- AlB2N3 [P3m1, no. 156], at 2.5 GPa: DFT-LDA volume 7.2 Å^3/atom